First-principles data

Q: What does PET-OMat-S (machine-learned potential) give for BaNi<sub>2</sub>SbAs (space group I4mm)?
A: The ΔE<sub>f</sub> is -0.56 eV/atom.

Task: estimate the r²SCAN+rVV10+SOC result for Tl<sub>2</sub>Pb<sub>2</sub>S<sub>3</sub> (space group C2/m).
Answer: ΔE<sub>f</sub> -0.51 eV/atom

Task: estimate the mBEEF result for RbAu3Te2 (space group P-3m1) (remark: doubtful: it relaxed to a cell whose proportions differ from the given one's by over 8%).
Answer: ΔE<sub>f</sub> -0.54 eV/atom

Task: estimate the HSE06 result for KCdSb (space group P6<sub>3</sub>/mmc).
Answer: calculated lowest direct band-gap energy E<sub>dir</sub> 0.719 eV

Q: What does PBEsol give for C<sub>2</sub>Si<sub>3</sub> (space group R3m)?
A: The N(E) within ~0.2 eV of E<sub>F</sub> is 0.169 states/eV per atom.

Q: What does PBEsol give for TaWSi<sub>2</sub>C<sub>4</sub> (space group P3m1)?
A: The single-crystal elastic constant C33 is 474.4 GPa, the single-crystal elastic constant C44 is 38.25 GPa, the VRH Poisson's ratio is 0.342, the longitudinal sound velocity v<sub>l</sub> (polycrystalline) is 6.333 km s⁻¹, the S-wave velocity of the polycrystalline material is 3.102 km s⁻¹ and the θ<sub>D</sub> from elastic constants is 456.3 K.

Task: estimate the r2SCAN result for MgLa<sub>3</sub>Y<sub>2</sub> (space group P4/mmm) (uniaxially strained by +1.5% along [110]) (remark: doubtful: it relaxed to a cell whose proportions differ from the given one's by over 8%).
Answer: V/N 34.5 Å³/atom

Q: What does GW (G₀W₀@PBE) give for rocksalt magnesium selenide (space group Fm-3m)?
A: The calculated E<sub>g</sub> is 2.96 eV.
Experimentally, MgSe (zinc blende, F-43m) has a band gap of 4.05 eV (300 K).

Task: estimate the PET-MAD-S 1.6 (machine-learned potential) result for Ta<sub>4</sub>AlGe (space group I422) (remark: without LO-TO splitting).
Answer: highest phonon wavenumber at q = 0 (without LO–TO splitting) 419 1/cm

Task: estimate the LDA result for KLiS (space group P4/nmm).
Answer: V/N 19.9 Å³/atom

Task: estimate the r²SCAN+D3(BJ) result for InGaS<sub>2</sub> (space group R3m) (uniaxially strained by -1% along [0001]).
Answer: strain energy per atom 0.253 meV atom⁻¹ and uniaxial stress (tension positive) -0.345 GPa

Task: estimate the vdW-DF-cx result for CaCo<sub>2</sub>SiGe (space group I4mm).
Answer: ΔE<sub>f</sub> -0.59 eV/atom

Task: estimate the HSE06 result for Pd<sub>2</sub>AgAs (space group Fm-3m) (same cell size and shape as Pd<sub>2</sub>AgSb).
Answer: N(E) within ~0.2 eV of E<sub>F</sub> 0.337 states/eV per atom and mean magnitude of the group velocity on the Fermi surface 8.163 10⁵ m/s

Task: estimate the r²SCAN+SOC result for Pb2GeSi7 (space group R3m) (on the lattice of Sn2GeSi7).
Answer: N(E) within ~0.2 eV of E<sub>F</sub> 0.092 states/eV per atom

Task: estimate the HSE06 result for GaBi<sub>3</sub>SeTe<sub>5</sub> (space group Pm).
Answer: calculated E<sub>g</sub> 0.50 eV

Q: What does rigid-ion Morse (force field) give for MgZnO<sub>2</sub> (space group P-3m1) (uniaxially strained by +0.5% along [0001])?
A: The strain energy per atom is 0.204 meV atom⁻¹ and the uniaxial stress (tension positive) is 1.416 GPa.